Calculated properties

| compound | functional | remark | result |
|---|---|---|---|
| CH$_{3}$Cl adsorbed on the ZrAl$_{3}$(110) surface, D0₂₃ structure, Al-terminated | rev-vdW-DF2 | - | ΔZPVE on adsorption 0.02 eV; net Bader charge of the adsorbate -0.07 e; change in work function due to adsorption of one adsorbate per 1.47 nm² -0.40 eV; maximum harmonic vibrational wavenumber of the adsorbate 3092 cm-1 |
| cyclo[C(CHCH3)CHCHCHCH] adsorbed on Al-terminated NiAl(100) | rev-vdW-DF2 | - | ΔZPVE on adsorption -0.01 eV; net Bader charge of the adsorbate -1.61 e; change in work function due to adsorption of one adsorbate per 1.0 nm² -0.61 eV; maximum harmonic vibrational wavenumber of the adsorbate 3110 cm-1 |
| SiCl$_{3}$CH$_{3}$(ads) on Ti$_{5}$Si$_{3}$(0001) with Si/Ti termination | rev-vdW-DF2 | the program warned about an electronic state | ΔZPVE on adsorption 0.02 eV; net Bader charge of the adsorbate -0.12 e; change in work function due to adsorption of one adsorbate per 1.44 nm² -1.11 eV; maximum harmonic vibrational wavenumber of the adsorbate 3041 cm-1 |
| cyclo[CH$_{2}$CH$_{2}$CH$_{2}$CH$_{2}$CH$_{2}$CH$_{2}$CH$_{2}$CH$_{2}$]/η2-CuAl(001), Al/Cu termination, axes b < c < a | rev-vdW-DF2 | - | ΔZPVE on adsorption -0.02 eV; net Bader charge of the adsorbate -0.11 e; change in work function due to adsorption of one adsorbate per 1.23 nm² -0.27 eV; maximum harmonic vibrational wavenumber of the adsorbate 2976 cm-1 |